Within r2SCAN, CoZrO4 (No. 13) is found to have a density of 5.93 g/cm³, an energy above competing phases of 128 meV/atom and a cohesive energy of 5.90 eV/atom. Within r2SCAN, TaMo7Ge4Si12 (P4/mmm) is found to have a density of 7.37 g/cm³, an energy above competing phases of 38 meV/atom, a cohesive energy of 5.32 eV/atom and a states at Fermi level of 0.11 per eV per atom. Within r2SCAN, YV31C31H (No. 12) is found to have a density of 5.82 g/cm³, a cohesive energy of 6.56 eV/atom and a states at Fermi level of 0.51 per eV per atom. Within r²SCAN+rVV10, ZnBe2Se3 (No. 44) is found to have a density of 4.74 g/cm³, an energy above competing phases of 13 meV/atom and a cohesive energy of 3.82 eV/atom. Cs3HfIBr6 (No. 127) was studied in r²SCAN+rVV10, where its density equals 4.55 g/cm³, its energy above competing phases equals 34 meV/atom and its cohesive energy equals 3.63 eV/atom. K2Sc9Te10 (No. 164) was studied in r²SCAN+rVV10, where its density equals 4.92 g/cm³, its energy above competing phases equals 47 meV/atom, its cohesive energy equals 4.39 eV/atom and its states at Fermi level equals 0.59 per eV per atom. Within r2SCAN, PtCu (No. 187) is found to have a density of 15.72 g/cm³, an energy above competing phases of 23 meV/atom, a cohesive energy of 4.95 eV/atom and a states at Fermi level of 0.39 per eV per atom. As measured, PtCu (hongshiite, R-3m) has a density of 15.63 g/cm³. Nb3Te2I6 (P3m1) was studied in r²SCAN+D4, where its density equals 6.01 g/cm³, its energy above competing phases equals 66 meV/atom and its states at Fermi level equals 0.05 per eV per atom. TaNbO5 (P21/m) was studied in r2SCAN, where its density equals 6.04 g/cm³, its energy above competing phases equals 14 meV/atom and its cohesive energy equals 7.06 eV/atom. Within r2SCAN, HfTi2N (Cmmm) is found to have a density of 8.08 g/cm³, an energy above competing phases of -28 meV/atom, a cohesive energy of 6.26 eV/atom and a states at Fermi level of 0.39 per eV per atom. Y2CoOs3Si4 (No. 132) was studied in r2SCAN, where its density equals 9.43 g/cm³, its energy above competing phases equals 3 meV/atom, its cohesive energy equals 6.38 eV/atom and its states at Fermi level equals 0.43 per eV per atom. CsCuAl2Hf4N8 (No. 164) was studied in r2SCAN, where its density equals 8.52 g/cm³, its energy above competing phases equals 64 meV/atom, its cohesive energy equals 6.17 eV/atom and its states at Fermi level equals 0.07 per eV per atom. PtGeO4 (No. 65) was studied in r2SCAN, where its density equals 9.07 g/cm³, its energy above competing phases equals 41 meV/atom and its cohesive energy equals 4.67 eV/atom. Na2CuBeAl3Si2 (No. 44) was studied in r2SCAN, where its density equals 2.62 g/cm³, its energy above competing phases equals 78 meV/atom, its cohesive energy equals 3.41 eV/atom and its states at Fermi level equals 0.16 per eV per atom. KSr5Ni8Zn4Ge7As5 (P4mm) was studied in r2SCAN, where its density equals 5.94 g/cm³, its energy above competing phases equals 92 meV/atom, its cohesive energy equals 3.69 eV/atom and its states at Fermi level equals 0.49 per eV per atom. Within r2SCAN, CuGa2Al5 (No. 63) is found to have a density of 4.31 g/cm³, an energy above competing phases of 71 meV/atom, a cohesive energy of 3.45 eV/atom and a states at Fermi level of 0.33 per eV per atom. LiMgScTe3 (No. 182) was studied in r²SCAN+rVV10, where its density equals 4.99 g/cm³, its energy above competing phases equals 43 meV/atom and its cohesive energy equals 3.76 eV/atom. CeNi3 (No. 51) was studied in r²SCAN+rVV10, where its density equals 9.13 g/cm³, its energy above competing phases equals 48 meV/atom, its cohesive energy equals 5.05 eV/atom and its states at Fermi level equals 0.79 per eV per atom. α-quartz-type gallium arsenate was studied in r²SCAN+rVV10, where its density equals 4.34 g/cm³, its energy above competing phases equals 20 meV/atom and its cohesive energy equals 4.60 eV/atom. As measured, it has a density of 4.2 g/cm³ (hexagonal). Within r2SCAN, K3LiMo3Se5 (No. 2) is found to have a density of 4.47 g/cm³, an energy above competing phases of 67 meV/atom and a cohesive energy of 3.78 eV/atom. Within r2SCAN, AgInGeS4 (I-4) is found to have a density of 4.24 g/cm³, an energy above competing phases of 17 meV/atom and a cohesive energy of 3.48 eV/atom. Na4CuCl5 (No. 12) was studied in r2SCAN, where its density equals 2.46 g/cm³, its energy above competing phases equals 30 meV/atom and its cohesive energy equals 3.24 eV/atom. Within r²SCAN+rVV10, Nb5SbSe3 (No. 8) is found to have a density of 7.86 g/cm³, an energy above competing phases of 48 meV/atom, a cohesive energy of 5.69 eV/atom and a states at Fermi level of 0.43 per eV per atom. LiBe2BO4 (No. 31) was studied in r2SCAN, where its density equals 2.96 g/cm³, its energy above competing phases equals 7 meV/atom and its cohesive energy equals 6.10 eV/atom. Within r2SCAN, Pr2Ni17 (No. 194) is found to have a density of 8.84 g/cm³, an energy above competing phases of 17 meV/atom and a states at Fermi level of 0.96 per eV per atom. Within r²SCAN+rVV10, W8SnBi (No. 107) is found to have a density of 16.16 g/cm³, a cohesive energy of 7.21 eV/atom and a states at Fermi level of 0.50 per eV per atom. W2Ru3Os3 (No. 164) was studied in PBEsol, where its density equals 18.28 g/cm³, its energy above competing phases equals 7 meV/atom and its states at Fermi level equals 0.89 per eV per atom. ZrAgSb2 (No. 59) was studied in r2SCAN, where its density equals 7.88 g/cm³, its cohesive energy equals 3.78 eV/atom and its states at Fermi level equals 0.494 per eV per atom. Within r2SCAN, Sc4Pb3 (No. 220) is found to have a density of 7.66 g/cm³, an energy above competing phases of -2 meV/atom, a cohesive energy of 4.09 eV/atom and a states at Fermi level of 0.18 per eV per atom. PrRh4B4 (No. 137) was studied in r2SCAN, where its density equals 9.18 g/cm³, its energy above competing phases equals 60 meV/atom and its states at Fermi level equals 0.52 per eV per atom. Within r2SCAN, o-triiron boride is found to have a density of 7.45 g/cm³, an energy above competing phases of 21 meV/atom, a cohesive energy of 5.21 eV/atom and a states at Fermi level of 0.43 per eV per atom. In the lab, Fe3B (tetragonal, I-4) shows a density of 7.3 g/cm³ (theoretical density). Within r²SCAN+rVV10, K9Hg5TlTe5 (No. 82) is found to have a density of 5.35 g/cm³, an energy above competing phases of 17 meV/atom and a cohesive energy of 2.18 eV/atom.